Relaxed structures from a DFT study of interstitial Na at the 30° Shockley partial in C (Fd-3m)

They can include metastable forms and reference structures, such as a clean host or a free molecule. Learned potentials proposed many of the starting structures, and made any amorphous part.

The defect in the perfect supercell (C576Na, net moment 1 μB), relaxed in r2SCAN:
577
Lattice="13.0796 -12.3316 0 13.0796 12.3316 0 0 0 10.0687" pbc="T T T"
C 13.088 -10.788 0
C 14.536 -10.278 0
C 10.181 -8.725 -0.001
C 14.529 -8.741 0.001
C 11.629 -8.215 0
C 15.975 -8.233 0.001
C 7.265 -6.681 -0.001
C 11.623 -6.678 0
C 15.964 -6.701 0.003
C 8.717 -6.167 0
C 13.071 -6.167 0.001
C 17.403 -6.199 0.006
C 17.369 -4.675 0.021
C 8.715 -4.626 0
C 13.065 -4.626 0.002
C 5.814 -4.112 -0.001
C 10.165 -4.112 0.001
C 14.51 -4.113 0.005
C 5.815 -2.571 -0.001
C 10.164 -2.57 0.001
C 14.496 -2.568 0.008
C 23.32 -2.561 0.01
C 2.917 -2.056 -0.001
C 7.265 -2.056 0
C 11.612 -2.056 0.002
C 15.929 -2.054 0.017
C 20.668 -1.916 0.039
C 2.914 -0.514 -0.001
C 7.266 -0.515 0
C 11.617 -0.514 0.001
C 15.963 -0.511 0.007
C 20.412 -0.48 0.005
C 24.731 -0.506 0.001
C 0.016 0.004 0
C 4.364 -0.002 0
C 8.717 -0.001 0
C 13.069 0.001 0.002
C 17.423 0.006 0.01
C 4.362 1.539 0
C 8.719 1.54 0
C 13.074 1.542 0.001
C 17.433 1.543 0.004
C 5.814 2.052 0.001
C 10.172 2.054 0
C 14.528 2.056 0.001
C 18.893 2.05 -0.001
C 5.811 3.591 0.002
C 10.175 3.595 0
C 14.532 3.596 0
C 7.268 4.102 0.004
C 11.628 4.11 -0.001
C 15.986 4.11 0
C 7.269 5.637 0.007
C 11.633 5.651 -0.001
C 15.989 5.651 -0.001
C 8.731 6.155 0.003
C 13.087 6.165 -0.001
C 17.441 6.164 -0.001
C 8.754 7.694 0.004
C 13.093 7.707 -0.001
C 17.443 7.705 -0.001
C 10.208 8.222 0.003
C 14.544 8.22 -0.001
C 14.548 9.762 -0.001
C 11.67 10.28 0.006
C 18.764 -4.171 0.081
C 18.516 -2.623 0.124
C 21.075 -4.097 1.244
C 12.361 -10.273 1.259
C 12.354 -8.733 1.259
C 16.709 -8.74 1.26
C 9.448 -8.219 1.258
C 13.803 -8.223 1.26
C 9.443 -6.679 1.259
C 13.795 -6.684 1.262
C 18.154 -6.689 1.262
C 6.539 -6.168 1.258
C 10.894 -6.166 1.259
C 15.242 -6.174 1.264
C 6.539 -4.626 1.258
C 10.89 -4.625 1.26
C 15.227 -4.632 1.271
C 19.597 -4.626 1.273
C 7.99 -4.112 1.258
C 12.338 -4.112 1.262
C 16.661 -4.122 1.282
C 3.641 -2.57 1.258
C 7.99 -2.57 1.258
C 12.333 -2.569 1.263
C 16.624 -2.566 1.311
C 21.143 -2.542 1.266
C 5.091 -2.057 1.258
C 9.439 -2.056 1.259
C 13.777 -2.055 1.267
C 22.591 -2.05 1.284
C 18.056 -2.048 1.327
C 0.741 -0.512 1.259
C 5.09 -0.515 1.258
C 9.442 -0.515 1.259
C 13.79 -0.513 1.263
C 18.148 -0.512 1.268
C 22.558 -0.499 1.263
C 2.189 0 1.259
C 6.541 -0.001 1.258
C 10.893 0 1.259
C 15.243 0.003 1.264
C 19.627 -0.006 1.255
C 24.002 0.009 1.261
C 2.184 1.54 1.259
C 6.54 1.539 1.259
C 10.897 1.541 1.259
C 15.252 1.543 1.261
C 19.622 1.538 1.257
C 23.993 1.55 1.259
C 3.635 2.053 1.259
C 7.993 2.053 1.259
C 12.35 2.056 1.259
C 16.708 2.058 1.261
C 21.08 2.06 1.257
C 7.995 3.592 1.26
C 12.353 3.597 1.258
C 16.711 3.597 1.259
C 21.074 3.598 1.258
C 5.083 4.105 1.261
C 9.449 4.107 1.26
C 13.807 4.11 1.258
C 18.166 4.108 1.257
C 9.452 5.647 1.26
C 18.167 5.65 1.257
C 13.81 5.651 1.258
C 6.534 6.161 1.262
C 10.908 6.165 1.258
C 15.264 6.165 1.258
C 10.919 7.707 1.26
C 15.267 7.706 1.258
C 12.371 8.221 1.26
C 16.718 8.22 1.258
C 12.383 9.765 1.263
C 13.827 10.277 1.261
C 13.088 -10.788 2.517
C 14.537 -10.276 2.518
C 10.174 -8.733 2.517
C 14.532 -8.736 2.518
C 11.625 -8.221 2.518
C 15.983 -8.224 2.519
C 7.265 -6.681 2.517
C 11.62 -6.681 2.518
C 15.976 -6.684 2.52
C 8.716 -6.166 2.517
C 13.069 -6.168 2.52
C 17.429 -6.17 2.521
C 8.715 -4.626 2.517
C 13.061 -4.627 2.523
C 17.419 -4.629 2.526
C 5.814 -4.112 2.516
C 10.164 -4.112 2.518
C 14.505 -4.114 2.527
C 18.879 -4.11 2.526
C 5.815 -2.57 2.517
C 10.162 -2.57 2.519
C 14.492 -2.569 2.535
C 18.875 -2.567 2.52
C 23.295 -2.564 2.526
C 2.917 -2.056 2.517
C 7.265 -2.057 2.517
C 11.61 -2.056 2.52
C 15.926 -2.056 2.544
C 20.351 -2.049 2.501
C 2.915 -0.514 2.517
C 7.266 -0.515 2.517
C 11.616 -0.513 2.519
C 15.965 -0.511 2.525
C 20.351 -0.512 2.511
C 24.726 -0.509 2.519
C 0.014 0.003 2.518
C 4.365 -0.001 2.517
C 8.717 -0.001 2.517
C 13.068 0.002 2.52
C 17.428 0.008 2.522
C 21.812 0.005 2.515
C 4.363 1.54 2.517
C 8.719 1.54 2.517
C 13.074 1.543 2.518
C 17.433 1.545 2.52
C 21.805 1.544 2.515
C 5.814 2.053 2.518
C 10.171 2.054 2.518
C 14.527 2.057 2.518
C 18.892 2.055 2.515
C 23.259 2.059 2.516
C 5.813 3.594 2.518
C 10.174 3.595 2.517
C 14.532 3.597 2.517
C 18.892 3.596 2.516
C 7.267 4.108 2.517
C 11.628 4.11 2.517
C 15.986 4.111 2.517
C 20.346 4.111 2.516
C 7.265 5.649 2.516
C 11.632 5.651 2.516
C 15.989 5.651 2.516
C 8.722 6.167 2.514
C 13.086 6.165 2.517
C 17.441 6.164 2.516
C 8.722 7.711 2.508
C 13.092 7.706 2.517
C 17.443 7.705 2.516
C 10.187 8.224 2.515
C 14.544 8.22 2.517
C 14.549 9.762 2.518
C 11.658 10.278 2.525
C 12.358 -10.275 3.775
C 12.353 -8.735 3.776
C 16.712 -8.736 3.776
C 9.445 -8.221 3.775
C 13.804 -8.222 3.776
C 9.442 -6.68 3.776
C 13.799 -6.682 3.777
C 18.162 -6.682 3.776
C 6.539 -6.167 3.775
C 10.893 -6.167 3.776
C 15.25 -6.168 3.778
C 6.539 -4.626 3.775
C 10.889 -4.626 3.777
C 15.242 -4.627 3.78
C 19.614 -4.624 3.773
C 7.989 -4.112 3.776
C 12.336 -4.112 3.779
C 16.696 -4.113 3.781
C 21.074 -4.107 3.768
C 3.642 -2.57 3.775
C 7.989 -2.57 3.776
C 12.331 -2.569 3.781
C 16.69 -2.57 3.782
C 21.077 -2.565 3.761
C 5.091 -2.057 3.775
C 9.438 -2.056 3.776
C 13.776 -2.056 3.784
C 18.157 -2.054 3.774
C 22.543 -2.052 3.77
C 0.74 -0.512 3.775
C 5.09 -0.515 3.775
C 9.441 -0.515 3.776
C 13.791 -0.512 3.78
C 18.16 -0.51 3.775
C 22.537 -0.51 3.772
C 2.189 0 3.775
C 6.541 -0.001 3.775
C 10.892 0 3.777
C 15.245 0.005 3.779
C 19.621 0.002 3.769
C 23.992 0.003 3.774
C 2.185 1.542 3.776
C 6.541 1.54 3.775
C 10.896 1.541 3.776
C 15.252 1.545 3.778
C 19.62 1.543 3.772
C 23.986 1.544 3.774
C 3.636 2.054 3.776
C 7.993 2.054 3.775
C 12.349 2.056 3.776
C 16.708 2.059 3.776
C 21.075 2.057 3.773
C 7.994 3.594 3.774
C 12.353 3.596 3.775
C 16.711 3.598 3.776
C 21.073 3.597 3.774
C 5.085 4.109 3.776
C 9.447 4.11 3.774
C 13.807 4.111 3.775
C 18.166 4.11 3.774
C 9.449 5.653 3.772
C 13.811 5.651 3.775
C 18.167 5.651 3.775
C 6.537 6.165 3.774
C 10.905 6.166 3.774
C 15.264 6.165 3.775
C 10.909 7.707 3.773
C 15.268 7.706 3.775
C 12.366 8.221 3.774
C 16.719 8.219 3.775
C 12.378 9.764 3.776
C 13.825 10.277 3.776
C 13.087 -10.788 5.033
C 14.538 -10.276 5.033
C 10.174 -8.734 5.033
C 14.533 -8.735 5.034
C 11.625 -8.221 5.034
C 15.984 -8.223 5.034
C 7.265 -6.681 5.034
C 11.62 -6.681 5.034
C 15.98 -6.682 5.035
C 8.716 -6.167 5.034
C 13.071 -6.167 5.035
C 17.433 -6.168 5.034
C 8.714 -4.626 5.035
C 13.065 -4.626 5.035
C 17.428 -4.627 5.033
C 5.814 -4.112 5.034
C 10.164 -4.112 5.035
C 14.514 -4.112 5.035
C 18.887 -4.112 5.025
C 5.815 -2.571 5.034
C 10.161 -2.57 5.035
C 14.509 -2.569 5.035
C 18.885 -2.567 5.018
C 23.274 -2.565 5.025
C 2.919 -2.056 5.032
C 7.265 -2.056 5.034
C 11.608 -2.056 5.036
C 15.961 -2.055 5.033
C 20.352 -2.05 5.015
C 2.916 -0.514 5.033
C 7.266 -0.515 5.034
C 11.616 -0.513 5.035
C 15.973 -0.511 5.035
C 20.35 -0.509 5.025
C 24.721 -0.51 5.03
C 0.013 0.002 5.032
C 4.365 -0.001 5.034
C 8.717 -0.001 5.034
C 13.068 0.002 5.036
C 17.431 0.008 5.031
C 21.808 0.004 5.029
C 4.363 1.54 5.034
C 8.719 1.539 5.033
C 13.074 1.543 5.035
C 17.435 1.546 5.032
C 21.804 1.544 5.031
C 5.815 2.054 5.034
C 10.171 2.054 5.033
C 14.528 2.058 5.035
C 18.892 2.058 5.031
C 23.258 2.058 5.032
C 5.813 3.594 5.033
C 10.174 3.595 5.032
C 14.532 3.597 5.034
C 18.892 3.597 5.032
C 7.268 4.107 5.031
C 11.628 4.11 5.033
C 15.986 4.111 5.034
C 20.346 4.111 5.033
C 7.268 5.647 5.029
C 11.632 5.651 5.031
C 15.989 5.651 5.034
C 8.723 6.165 5.03
C 13.086 6.165 5.032
C 17.442 6.164 5.034
C 8.725 7.709 5.029
C 13.092 7.706 5.031
C 17.444 7.705 5.034
C 10.184 8.223 5.029
C 14.545 8.22 5.032
C 14.551 9.763 5.032
C 11.648 10.279 5.028
C 12.36 -10.274 6.29
C 12.354 -8.734 6.292
C 16.712 -8.738 6.292
C 9.446 -8.22 6.291
C 13.805 -8.222 6.292
C 9.443 -6.68 6.292
C 13.799 -6.682 6.293
C 18.161 -6.686 6.29
C 6.539 -6.167 6.292
C 10.894 -6.166 6.293
C 15.249 -6.169 6.292
C 6.539 -4.626 6.293
C 10.89 -4.625 6.293
C 15.241 -4.627 6.291
C 19.616 -4.635 6.276
C 7.989 -4.112 6.293
C 12.339 -4.112 6.293
C 16.69 -4.114 6.287
C 21.081 -4.107 6.29
C 3.642 -2.57 6.292
C 7.989 -2.57 6.293
C 12.334 -2.569 6.292
C 16.677 -2.569 6.283
C 21.101 -2.557 6.263
C 5.091 -2.057 6.292
C 9.438 -2.056 6.294
C 13.78 -2.056 6.291
C 18.13 -2.04 6.251
C 22.561 -2.048 6.277
C 0.742 -0.512 6.289
C 5.09 -0.515 6.292
C 9.441 -0.514 6.293
C 13.792 -0.513 6.293
C 18.156 -0.501 6.285
C 22.545 -0.505 6.284
C 2.19 0 6.29
C 6.541 -0.002 6.292
C 10.893 0 6.293
C 15.247 0.003 6.293
C 19.621 0.012 6.282
C 23.997 0.006 6.287
C 2.186 1.541 6.291
C 6.541 1.539 6.292
C 10.897 1.541 6.293
C 15.253 1.543 6.293
C 19.619 1.547 6.287
C 23.989 1.546 6.289
C 3.636 2.054 6.292
C 7.994 2.052 6.291
C 12.35 2.056 6.293
C 16.709 2.057 6.292
C 21.077 2.059 6.289
C 7.995 3.591 6.289
C 12.353 3.596 6.292
C 16.712 3.597 6.293
C 21.073 3.598 6.291
C 5.085 4.106 6.291
C 9.45 4.106 6.289
C 13.807 4.111 6.292
C 18.166 4.109 6.292
C 9.453 5.646 6.287
C 18.167 5.65 6.292
C 13.811 5.651 6.291
C 6.54 6.155 6.285
C 10.909 6.164 6.288
C 15.264 6.165 6.292
C 10.92 7.706 6.284
C 15.268 7.706 6.291
C 12.372 8.221 6.286
C 16.719 8.219 6.292
C 12.384 9.765 6.282
C 13.828 10.277 6.286
C 18.812 -2.54 7.448
C 13.09 -10.786 7.549
C 14.538 -10.276 7.55
C 10.176 -8.731 7.549
C 17.424 -6.179 7.549
C 17.409 -4.64 7.543
C 18.856 -4.153 7.502
C 14.511 -4.113 7.55
C 14.498 -2.569 7.544
C 23.323 -2.56 7.526
C 2.917 -2.056 7.55
C 15.934 -2.056 7.54
C 20.42 -1.99 7.474
C 20.366 -0.489 7.533
C 24.732 -0.505 7.543
C 0.018 0.004 7.547
C 21.826 0.019 7.544
C 21.812 1.552 7.548
C 23.264 2.064 7.548
C 5.812 3.59 7.55
C 10.175 3.595 7.55
C 7.27 4.1 7.546
C 7.271 5.633 7.542
C 11.633 5.651 7.549
C 8.733 6.154 7.543
C 13.087 6.165 7.549
C 8.758 7.694 7.537
C 13.093 7.706 7.548
C 10.21 8.222 7.539
C 14.544 8.22 7.549
C 14.548 9.762 7.548
C 11.673 10.28 7.533
C 14.532 -8.737 7.55
C 11.627 -8.219 7.55
C 15.981 -8.226 7.551
C 7.265 -6.681 7.551
C 11.621 -6.679 7.551
C 15.974 -6.688 7.551
C 8.717 -6.167 7.551
C 13.071 -6.167 7.551
C 8.715 -4.625 7.551
C 13.065 -4.627 7.551
C 5.814 -4.112 7.551
C 10.165 -4.111 7.552
C 5.815 -2.57 7.551
C 10.164 -2.57 7.552
C 7.265 -2.056 7.551
C 11.613 -2.056 7.552
C 2.914 -0.515 7.55
C 7.266 -0.515 7.551
C 11.617 -0.514 7.552
C 15.967 -0.512 7.55
C 4.364 -0.002 7.551
C 8.717 -0.001 7.551
C 13.069 0.001 7.552
C 17.427 0.004 7.552
C 4.362 1.539 7.551
C 8.719 1.54 7.551
C 13.074 1.542 7.552
C 17.434 1.542 7.551
C 5.814 2.052 7.55
C 10.172 2.054 7.551
C 14.528 2.056 7.552
C 18.893 2.053 7.551
C 14.532 3.596 7.551
C 18.893 3.594 7.551
C 11.628 4.11 7.55
C 15.986 4.11 7.551
C 20.346 4.11 7.55
C 15.989 5.651 7.551
C 17.441 6.164 7.551
C 17.443 7.705 7.551
C 12.365 -10.268 8.808
C 12.357 -8.731 8.809
C 16.707 -8.744 8.81
C 9.448 -8.219 8.809
C 13.804 -8.222 8.81
C 9.444 -6.679 8.809
C 13.797 -6.683 8.81
C 18.145 -6.705 8.811
C 10.895 -6.166 8.81
C 15.244 -6.174 8.81
C 19.597 -4.756 8.802
C 6.539 -4.626 8.81
C 10.891 -4.625 8.81
C 15.235 -4.632 8.81
C 21.187 -4.159 8.802
C 7.99 -4.112 8.81
C 12.34 -4.112 8.811
C 16.677 -4.121 8.811
C 3.641 -2.57 8.809
C 7.99 -2.57 8.81
C 12.336 -2.569 8.811
C 16.622 -2.566 8.8
C 21.325 -2.478 8.811
C 5.09 -2.057 8.809
C 9.44 -2.056 8.81
C 13.781 -2.055 8.811
C 18.005 -2.027 8.838
C 22.672 -2.017 8.787
C 0.74 -0.512 8.808
C 5.09 -0.515 8.81
C 9.442 -0.514 8.81
C 13.792 -0.513 8.811
C 18.139 -0.51 8.823
C 22.581 -0.476 8.803
C 2.188 -0.001 8.809
C 6.54 -0.001 8.81
C 10.893 0 8.81
C 15.245 0.002 8.812
C 19.629 -0.014 8.813
C 24.014 0.023 8.805
C 2.184 1.539 8.809
C 6.54 1.54 8.81
C 10.897 1.541 8.81
C 15.253 1.542 8.811
C 19.622 1.534 8.809
C 24 1.557 8.807
C 3.634 2.05 8.809
C 7.993 2.053 8.81
C 12.35 2.055 8.81
C 16.709 2.055 8.811
C 21.081 2.059 8.808
C 7.995 3.592 8.809
C 12.353 3.596 8.809
C 16.712 3.596 8.81
C 21.074 3.598 8.808
C 5.078 4.097 8.81
C 9.45 4.107 8.809
C 13.807 4.11 8.81
C 18.166 4.108 8.81
C 9.455 5.646 8.808
C 18.167 5.649 8.809
C 13.811 5.651 8.809
C 6.532 6.109 8.808
C 10.91 6.164 8.808
C 15.264 6.165 8.809
C 19.619 6.164 8.809
C 10.922 7.706 8.807
C 15.267 7.706 8.809
C 12.373 8.221 8.807
C 16.718 8.219 8.809
C 12.383 9.764 8.806
C 13.826 10.277 8.807
Na 19.669 -2.98 8.947
C 21.846 0.051 10.067
C 21.828 1.568 10.067
C 23.271 2.075 10.068
C 18.893 3.593 10.067
C 20.346 4.109 10.068
